First-principles data

compound & space group & system & method & remark & highest-frequency Γ mode without LO–TO splitting [cm⁻¹] \\
\hline
NbRuN (niobium ruthenium nitride) & P4/nmm, no. 129 & - & BEEF-vdW & without LO-TO splitting & 543 \\
intermetallic Au$_{5}$Cd & P$\bar{6}$2m, no. 189 & - & SevenNet-l3i5 (machine-learned potential) & without LO-TO splitting & 120 \\
RbMgCuTe$_{2}$ (rubidium magnesium copper telluride) & I$\bar{4}$m2, no. 119 & - & DFT-PBEsol & without LO-TO splitting & 290 \\
Nb$_{3}$SiC & Cmcm, no. 63 & - & PET-MAD-S 1.6 (machine-learned potential) & without LO-TO splitting & 685 \\
intermetallic CoCu & Pm$\bar{3}$m, no. 221 & - & DFT-PBEsol & without LO-TO splitting & 283 \\
intermetallic Nb$_{2}$V$_{3}$Mo$_{2}$ & R$\bar{3}$m, no. 166 & - & DFT-PBEsol & without LO-TO splitting & 267 \\
AgRuNi$_{2}$C (silver ruthenium nickel carbide) & P4/mmm, no. 123 & - & MACE-MPA-0 (machine-learned potential) & without LO-TO splitting & 527 \\
Ga8Pb & I4/mmm & - & SevenNet-l3i5 (machine-learned potential) & without LO-TO splitting & 111 \\
C$_{10}$H$_{10}$Br$_{2}$N$_{2}$ & P$\bar{1}$, no. 2 & - & r2SCAN+D3(BJ) & without LO-TO splitting & 3221 \\
HfTi$_{5}$C$_{2}$ (hafnium titanium carbide) & Pm, no. 6 & - & PET-OMat-S (machine-learned potential) & without LO-TO splitting & 661 \\
SbS2H & R3m & - & HSE06+D3(BJ) & without LO-TO splitting & 826 \\
BaZnGe$_{2}$O$_{6}$ & R$\bar{3}$, no. 148 & - & rigid-ion Morse (force field) & without LO-TO splitting & 825 \\
Al$_{8}$As$_{7}$Sb & I$\bar{4}$2m, no. 121 & - & GFN1-xTB (tight binding) & without LO-TO splitting & 376 \\
intermetallic La$_{2}$Zn$_{5}$In$_{3}$ & P$\bar{4}$m2, no. 115 & - & PET-OMat-S (machine-learned potential) & without LO-TO splitting & 199 \\
Sr$_{4}$PBiO & I4mm, no. 107 & - & DFT-PBEsol & without LO-TO splitting & 323 \\
Mg$_{2}$Hg$_{2}$Se$_{3}$Te & R3m, no. 160 & - & PET-OMat-S (machine-learned potential) & without LO-TO splitting & 287 \\
Mn5In2Al & I4/mmm & - & MACE-MPA-0 (machine-learned potential) & doubtful: it relaxed to a cell whose proportions differ from the given one's by over 8%; without LO-TO splitting & 290 \\
MgHg$_{5}$S$_{6}$ (magnesium mercury sulfide) & C222, no. 21 & - & DFT-r2SCAN & without LO-TO splitting & 340 \\
intermetallic NbIrCu$_{4}$ & F$\bar{4}$3m, no. 216 & - & DFT-HSE06 & without LO-TO splitting & 384 \\
C4H16Cl4FeN2 & P21/c & - & r2SCAN+D3(BJ) & without LO-TO splitting & 3375 \\
intermetallic TaPd$_{2}$Au & R$\bar{3}$m, no. 166 & - & PET-MAD-S 1.6 (machine-learned potential) & without LO-TO splitting & 199 \\
AlB2-type chromium diboride & - & biaxially strained by +3% in the (0001) plane, cell otherwise fixed & BEEF-vdW & doubtful; without LO-TO splitting & 809 \\
Ta2Co3NiSi4 & P-4m2 & - & DFT-PBEsol & without LO-TO splitting & 572 \\
C$_{38}$H$_{40}$Cl$_{6}$N$_{6}$O$_{2}$S$_{2}$ & P$\bar{1}$, no. 2 & under an applied pressure of 2 GPa & PET-OMAD-S+D3(BJ) (machine-learned potential) & without LO-TO splitting & 3082 \\
Ni$_{6}$In$_{2}$Sn$_{4}$BiSb & P1, no. 1 & - & PET-OMat-S (machine-learned potential) & without LO-TO splitting & 221 \\
TaSiP & P4/nmm, no. 129 & - & GAM & without LO-TO splitting & 576 \\
intermetallic CoAuAl & F$\bar{4}$3m, no. 216 & - & PET-OMat-S (machine-learned potential) & not the ground state; without LO-TO splitting & 238 \\
MgYNO & Pca2$_{1}$, no. 29 & - & DFT-PBEsol & without LO-TO splitting & 610 \\
Cd$_{5}$BeS$_{5}$Te & P3m1, no. 156 & - & DFT-PBEsol & without LO-TO splitting & 590 \\
C$_{12}$H$_{4}$Br$_{4}$O$_{2}$ & P2$_{1}$/c, no. 14 & under an applied pressure of 6 GPa & HSE06+D3(BJ) & without LO-TO splitting & 3263 \\
BeHgZnCdS$_{4}$ & Cm, no. 8 & - & PET-OMAD-S (machine-learned potential) & without LO-TO splitting & 522 \\
Ba4CuAuBi2 & P4/mmm & - & PET-OMat-S (machine-learned potential) & without LO-TO splitting & 101 \\